Calculated properties

a Mo$_6$W$_3$V$_2$Nb(0 1 0) slab (Cmmm, no. 65) (4.7 Å thin film) was studied in PET-OMAD-S (machine-learned potential), where its E$_{surf}$ equals 3.65 J/m2. Pt$_2$YMgSi$_2$ (P-3m1, no. 164) was studied in DFT-PBEsol, where its elastic stiffness c33 equals 149.7 GPa, its elastic stiffness c44 equals 47.11 GPa, its isotropic Poisson ratio (VRH) equals 0.312, its v$_L$ (polycrystal) equals 4.819 km/s, its aggregate shear-wave velocity V$_S$ equals 2.517 km/s and its Debye characteristic temperature from elastic data equals 325.3 K.